DFT results

vdW-DF2 gives a two-dimensional structure of NbWS3Se (C2/m) (1 layer) a density of states within about 0.2 eV of the Fermi level of 0.595 states/eV per atom.